| Formula | System | Functional | Remark | Result |
|---|---|---|---|---|
| aniline adsorbed on fluorinated α-Al2O3(0001), with 5.1 terminal F and 5.1 bridging F per nm² | non-dissociative adsorption, θ = 0.73 nm⁻² | r2SCAN+rVV10 | - | deformation energy of the surface 1.18 eV; deformation energy of the adsorbate 0.29 eV; interaction energy of the deformed adsorbate and surface -3.03 eV; nonlocal dispersion term of the adsorption energy -0.38 eV |
| Me3SiCl/Re(0001) (clean surface) | non-dissociative adsorption, θ = 0.95 nm⁻² | r2SCAN+rVV10 | at best metastable, as a reacted form is lower in r2SCAN+rVV10 | deformation energy of the surface 0.04 eV; deformation energy of the adsorbate 0.05 eV; interaction energy of the deformed adsorbate and surface -0.93 eV; nonlocal dispersion term of the adsorption energy -0.50 eV |
| iPrOH adsorbed on bare Al(111) | coverage 0.91 per nm², intact | r2SCAN+rVV10 | - | deformation energy of the surface 0.08 eV; deformation energy of the adsorbate 0.07 eV; interaction energy of the deformed adsorbate and surface -0.84 eV; nonlocal dispersion term of the adsorption energy -0.24 eV |
| Zr(NMe2)4 adsorbed on bare wurtzite ZnO(10-10) | non-dissociative adsorption, θ = 0.54 nm⁻² | r2SCAN+rVV10 | - | deformation energy of the surface 1.88 eV; deformation energy of the adsorbate 3.61 eV; interaction energy of the deformed adsorbate and surface -9.67 eV; nonlocal dispersion term of the adsorption energy -1.08 eV |
| Ta(NtBu)(NEt2)3 adsorbed on bare TiN(111), ending in Ti | non-dissociative adsorption, θ = 0.68 nm⁻² | r2SCAN+rVV10 | the slab's magnetism is unchecked; the slab's magnetism is probably much exaggerated; at best metastable, as a reacted form is lower in r2SCAN+rVV10 | deformation energy of the surface 0.21 eV; deformation energy of the adsorbate 4.89 eV; interaction energy of the deformed adsorbate and surface -8.29 eV; nonlocal dispersion term of the adsorption energy -1.80 eV |
| EtOH adsorbed on GaN(0001), with three F for every four top Ga atoms | coverage 0.95 per nm², intact | r2SCAN+rVV10 | the slab has an unscreened polarization field; a bond of the surface opens | deformation energy of the surface 0.75 eV; deformation energy of the adsorbate 0.12 eV; interaction energy of the deformed adsorbate and surface -2.98 eV; nonlocal dispersion term of the adsorption energy -0.23 eV |
| Sn(NMe2)4 adsorbed on Si(100)-(2×1), with one NH2 and one H on each dimer, and every NH2 on the same side of the row | non-dissociative adsorption, θ = 0.85 nm⁻² | r2SCAN+rVV10 | - | deformation energy of the surface 0.18 eV; deformation energy of the adsorbate 0.43 eV; interaction energy of the deformed adsorbate and surface -1.41 eV; nonlocal dispersion term of the adsorption energy -0.61 eV |
| SiH3(NMe2) adsorbed on α-cristobalite SiO2(101) with 4.9 NH2 per nm² | coverage 0.61 per nm², intact | r2SCAN+rVV10 | the surface is metastable, as it has a lower form | deformation energy of the surface 0.05 eV; deformation energy of the adsorbate 0.02 eV; interaction energy of the deformed adsorbate and surface -0.58 eV; nonlocal dispersion term of the adsorption energy -0.27 eV |
| SiHCl3 adsorption on isolated single-layer h-BN without a substrate | non-dissociative adsorption, θ = 0.74 nm⁻² | r2SCAN+rVV10 | - | deformation energy of the surface 0.00 eV; deformation energy of the adsorbate 0.00 eV; interaction energy of the deformed adsorbate and surface -0.36 eV; nonlocal dispersion term of the adsorption energy -0.24 eV; zero-point energy change on adsorption 0.01 eV; highest harmonic wavenumber of the adsorbate 2303 cm-1 |
| adsorbed MoCl5 on an unsupported WS2 monolayer | non-dissociative adsorption, θ = 0.72 nm⁻² | r2SCAN+rVV10 | the gap nearly closes, so it's sensitive to the cell and method | deformation energy of the surface 0.00 eV; deformation energy of the adsorbate 0.00 eV; interaction energy of the deformed adsorbate and surface -0.50 eV; nonlocal dispersion term of the adsorption energy -0.36 eV; zero-point energy change on adsorption 0.01 eV; highest harmonic wavenumber of the adsorbate 440 cm-1 |
| CH4 on the monoclinic ZrO2(-111) facet, hydroxylated with 2.3 terminal and 2.3 bridging OH per nm² and carrying 2.3 H2O per nm² | non-dissociative adsorption, θ = 0.75 nm⁻² | r2SCAN+rVV10 | - | deformation energy of the surface 0.01 eV; deformation energy of the adsorbate 0.00 eV; interaction energy of the deformed adsorbate and surface -0.26 eV; nonlocal dispersion term of the adsorption energy -0.14 eV; zero-point energy change on adsorption 0.03 eV; highest harmonic wavenumber of the adsorbate 3149 cm-1 |
| Pt(MeCp)Me3 adsorbed on bare monoclinic HfO2(001) | non-dissociative adsorption, θ = 0.95 nm⁻² | r2SCAN+rVV10 | partly dissociated, with a bond stretched by over 18%; the surface is metastable, as it has a lower form; a bond of the surface opens | deformation energy of the surface 1.75 eV; deformation energy of the adsorbate 2.37 eV; interaction energy of the deformed adsorbate and surface -6.68 eV; nonlocal dispersion term of the adsorption energy -0.88 eV |
| SiMe4 adsorbed on Si0.5Ge0.5(100), with OH on each dimer's Si and H on its Ge, on alternate sides of the row | non-dissociative adsorption, θ = 0.82 nm⁻² | r2SCAN+rVV10 | one random arrangement of the alloy | deformation energy of the surface 0.02 eV; deformation energy of the adsorbate 0.01 eV; interaction energy of the deformed adsorbate and surface -0.47 eV; nonlocal dispersion term of the adsorption energy -0.23 eV |
| GaMe3 adsorbed on amorphous Si3N4 with 4.3 F and 4.3 NH per nm² | coverage 0.86 per nm², intact | r2SCAN+rVV10 | one small patch, and a learned potential made the glass; the surface is metastable, as it has a lower form | deformation energy of the surface 0.15 eV; deformation energy of the adsorbate 0.14 eV; interaction energy of the deformed adsorbate and surface -1.07 eV; nonlocal dispersion term of the adsorption energy -0.32 eV |
| HNMe2 adsorbed on bare Ge(111), with adatoms and rest atoms (2×2) | coverage 0.60 per nm², intact | r2SCAN+rVV10 | - | deformation energy of the surface 0.07 eV; deformation energy of the adsorbate 0.03 eV; interaction energy of the deformed adsorbate and surface -0.90 eV; nonlocal dispersion term of the adsorption energy -0.19 eV |
| O2 on the fluorinated hexagonal La2O3(0001) surface (F coverage 15.0 per nm²) | non-dissociative adsorption, θ = 0.83 nm⁻² | r2SCAN+rVV10 | one of several forms of this termination; the surface is metastable, as it has a lower form | deformation energy of the surface 0.00 eV; deformation energy of the adsorbate 0.00 eV; interaction energy of the deformed adsorbate and surface -0.19 eV; nonlocal dispersion term of the adsorption energy -0.10 eV; zero-point energy change on adsorption 0.02 eV; highest harmonic wavenumber of the adsorbate 1623 cm-1 |
| NH2/fluorinated anatase-TiO2(001), 4.7 nm⁻² terminal F | non-dissociative adsorption, θ = 0.78 nm⁻² | r2SCAN+rVV10 | the real surface's reconstruction is left out | deformation energy of the surface 0.72 eV; deformation energy of the adsorbate 0.03 eV; interaction energy of the deformed adsorbate and surface -1.85 eV; nonlocal dispersion term of the adsorption energy -0.18 eV; zero-point energy change on adsorption 0.13 eV; highest harmonic wavenumber of the adsorbate 3513 cm-1 |
| NF3 adsorbed at the bare (110) facet of GaAs | non-dissociative adsorption, θ = 0.74 nm⁻² | r2SCAN+rVV10 | at best metastable, as a reacted form is lower in r2SCAN+rVV10 | deformation energy of the surface 0.01 eV; deformation energy of the adsorbate 0.01 eV; interaction energy of the deformed adsorbate and surface -0.26 eV; nonlocal dispersion term of the adsorption energy -0.16 eV; zero-point energy change on adsorption 0.02 eV; highest harmonic wavenumber of the adsorbate 1045 cm-1 |
| RuCp2 adsorbed on bare C54-TiSi2(001) | non-dissociative adsorption, θ = 0.64 nm⁻² | r2SCAN+rVV10 | partly dissociated, with a bond stretched by over 18%; the thin slab distorts; the surface is metastable, as it has a lower form; a bond of the surface opens | deformation energy of the surface 0.63 eV; deformation energy of the adsorbate 8.46 eV; interaction energy of the deformed adsorbate and surface -11.67 eV; nonlocal dispersion term of the adsorption energy -0.80 eV |
| HNMe2 adsorbed on InP(100)-(2×2), ending in P dimers with one H each | coverage 0.72 per nm², intact | r2SCAN+rVV10 | - | deformation energy of the surface 0.22 eV; deformation energy of the adsorbate 0.03 eV; interaction energy of the deformed adsorbate and surface -0.91 eV; nonlocal dispersion term of the adsorption energy -0.30 eV |
| SiH2Cl2 adsorbed at the bare (110) facet of InAs | non-dissociative adsorption, θ = 0.64 nm⁻² | r2SCAN+rVV10 | at best metastable, as a reacted form is lower in r2SCAN+rVV10 | deformation energy of the surface 0.02 eV; deformation energy of the adsorbate 0.01 eV; interaction energy of the deformed adsorbate and surface -0.57 eV; nonlocal dispersion term of the adsorption energy -0.28 eV; zero-point energy change on adsorption 0.02 eV; highest harmonic wavenumber of the adsorbate 2300 cm-1 |
| N2H4 adsorbed at the bare (110) facet of In0.5Ga0.5As | non-dissociative adsorption, θ = 0.69 nm⁻² | r2SCAN+rVV10 | the alloy is an ordered stand-in | deformation energy of the surface 0.17 eV; deformation energy of the adsorbate 0.13 eV; interaction energy of the deformed adsorbate and surface -1.72 eV; nonlocal dispersion term of the adsorption energy -0.19 eV; zero-point energy change on adsorption 0.08 eV; highest harmonic wavenumber of the adsorbate 3457 cm-1 |
| Si2H6* on rutile SnO2(110) fluorinated with 4.7 on-top and 4.7 bridging F per nm² | non-dissociative adsorption, θ = 0.78 nm⁻² | r2SCAN+rVV10 | the gap nearly closes, so it's sensitive to the cell and method; at best metastable, as a reacted form is lower in r2SCAN+rVV10 | deformation energy of the surface 0.01 eV; deformation energy of the adsorbate 0.05 eV; interaction energy of the deformed adsorbate and surface -0.42 eV; nonlocal dispersion term of the adsorption energy -0.23 eV |
| SiH3(NMe2) adsorbed on hydroxylated tetragonal SrTiO3(001), SrO-ended, with 3.3 OH that bridge two Sr and 3.3 lattice OH per nm² | non-dissociative adsorption, θ = 0.83 nm⁻² | r2SCAN+rVV10 | the real surface's reconstruction is left out; the surface is metastable, as it has a lower form; a bond of the surface opens | deformation energy of the surface 1.17 eV; deformation energy of the adsorbate 3.23 eV; interaction energy of the deformed adsorbate and surface -6.05 eV; nonlocal dispersion term of the adsorption energy -0.48 eV |
| clean Au(111) surface with adsorbed methanol | non-dissociative adsorption, θ = 0.86 nm⁻² | r2SCAN+rVV10 | the real surface's reconstruction is left out | deformation energy of the surface 0.01 eV; deformation energy of the adsorbate 0.00 eV; interaction energy of the deformed adsorbate and surface -0.48 eV; nonlocal dispersion term of the adsorption energy -0.21 eV; zero-point energy change on adsorption 0.03 eV; highest harmonic wavenumber of the adsorbate 3746 cm-1 |
| ZrCl4 adsorbed on the clean Ag(111) surface | non-dissociative adsorption, θ = 0.87 nm⁻² | r2SCAN+rVV10 | - | deformation energy of the surface 0.05 eV; deformation energy of the adsorbate 1.77 eV; interaction energy of the deformed adsorbate and surface -2.66 eV; nonlocal dispersion term of the adsorption energy -0.63 eV; zero-point energy change on adsorption 0.00 eV; highest harmonic wavenumber of the adsorbate 386 cm-1 |